{"compound": "half-Heusler SnPtSc (110) surface", "system": "9.0 Å slab", "method": "r²SCAN", "surface formation energy [J m-2]": 1.34}
{"compound": "BiY3O3", "space_group": "P-1", "system": "S_O defect (site 3 of 3), 1 of 12 replaced", "method": "r²SCAN+rVV10", "substitution energy E_sub [eV]": 2.68}
{"compound": "NbCo4Al5", "space_group": "P4/mmm", "system": "neutral Co-on-Al antisite (site 1 of 3), 40-atom cell, from the pure elements", "method": "r²SCAN", "formation energy E_f [eV]": 1.27}
{"compound": "Ga4Cu3La", "space_group": "P4/mmm", "system": "neutral V_Ga defect, 32-atom simulation cell, with respect to the elemental phases", "method": "PET-MAD-S 1.6 (machine-learned potential)", "formation energy E_f [eV]": 1.54}
{"compound": "Al5Ni3Pt2", "space_group": "P4/mmm", "method": "HSE", "N(E) within ~0.2 eV of EF [states/eV per atom]": 0.294}
{"compound": "barium zincate (100) surface", "space_group": "Pna2_1", "system": "12.6 Å slab", "method": "SevenNet-l3i5 (machine-learned potential)", "surface formation energy [J m-2]": 0.30}
{"compound": "MgB2S4", "space_group": "I4/m", "system": "neutral V_Mg defect, 56-atom host supercell", "method": "GGA-PBEsol", "theoretical largest energy gap near the Fermi level [eV]": 1.806, "theoretical E_gap (HOMO-LUMO) [eV]": 0.000}
{"compound": "cadmium cyanamide (110) surface", "space_group": "I-42d", "system": "10.3 Å slab", "method": "PET-OMAD-S (machine-learned potential)", "surface formation energy [J m-2]": 0.28}
{"compound": "Zr2SbP (11-20) surface", "space_group": "P6_3/mmc", "system": "3.8 Å slab", "method": "HSE", "electron work function [eV]": 4.59}
{"compound": "VAuAg2Te4", "space_group": "P-42m", "method": "GGA-PBEsol", "remark": "doubtful", "electron effective mass m* [m_e]": 2.90}
{"compound": "In2Cu2PdPtZr2", "space_group": "P-4m2", "system": "neutral Zr_Pd defect, 32-atom host supercell", "method": "r²SCAN+SOC", "N(E) within ~0.4 eV of EF [states/eV per atom]": 0.518}
{"compound": "Ta2TiK3O9", "space_group": "P-3m1", "system": "neutral V_Ta defect, 30-atom simulation cell, with respect to the elemental phases", "method": "r²SCAN+rVV10", "remark": "doubtful: the cell, or its vacuum, may be too small for this result", "formation energy E_f [eV]": 19.32}
{"compound": "Ni4La2Sb2CN", "space_group": "C2/m", "method": "r²SCAN", "avg. distance from N to its 2 NNs [Å]": 1.906, "avg. distance from C to its 2 NNs [Å]": 1.757}
{"compound": "CuAu3La2", "space_group": "Pmm2", "system": "neutral V_Cu defect, 24-atom host supercell", "method": "HSE", "N(E) within ~0.4 eV of EF [states/eV per atom]": 0.575}
{"compound": "VFe4Ga3", "space_group": "I4/mmm", "system": "neutral Ga vacancy (site 2 of 2), 32-atom cell, from the pure elements", "method": "GGA-PBEsol", "formation energy E_f [eV]": 2.77}
{"compound": "Ti8N4O", "space_group": "P-4m2", "system": "neutral N_i defect, 26-atom simulation cell, with respect to the elemental phases", "method": "GGA-PBEsol", "formation energy E_f [eV]": -3.75}
{"compound": "AsSe2", "space_group": "C2/m", "method": "MACE-MPA-0+D3(BJ) (machine-learned potential)", "average volume per atom [Å3/atom]": 26.0}
{"compound": "AuMg2Ba", "space_group": "R3m", "system": "Cd_Au defect, 1 of 8 replaced", "method": "HSE", "N(E) within ~0.4 eV of EF [states/eV per atom]": 0.616}
{"compound": "In3NiMg3Ge2", "space_group": "P31m", "system": "neutral Ge_Mg defect, 27-atom host supercell", "method": "r²SCAN", "N(E) within ~0.4 eV of EF [states/eV per atom]": 0.259}
{"compound": "Nb3W3Mo2", "space_group": "Immm", "system": "neutral Nb-on-W antisite (next to 4 Mo, 2 Nb and 2 W), 32-atom cell, from the pure elements", "method": "r²SCAN", "formation energy E_f [eV]": -0.01}
{"compound": "MoWS4", "space_group": "Cm", "system": "Bi_Mo defect (site 1 of 2), 1 of 6 replaced", "method": "HSE06+D3(BJ)", "remark": "doubtful: the moment doesn't fit the electron count, so bands are partly filled on this k-mesh", "theoretical E_gap (HOMO-LUMO) [eV]": 0.000, "total spin moment ms of the cell [μB]": 0.555, "largest on-site spin moment [μB]": 0.241}
{"compound": "Cr4VTe8", "space_group": "P-3m1", "system": "Cd substituting for Cr (8-fold site), 1 in 8", "method": "N12", "remark": "doubtful: it includes the strain energy of another functional's geometry", "substitution energy E_sub [eV]": 0.32}
{"compound": "AuPd2 (001) surface", "space_group": "C2/c", "system": "9.2 Å slab", "method": "LDA", "N(E) within ~0.2 eV of EF [states/eV per atom]": 1.791}
{"compound": "LaTeSe2O", "space_group": "P4/nmm", "method": "SevenNet-0 (machine-learned potential)", "formation enthalpy [eV per atom]": -1.57}